First-principles data

Formula  Symmetry  Functional  DOS within ~0.4 eV of E_F [states/eV per atom]
Al₈Cu₄Y  I4/mmm  revTPSS  0.273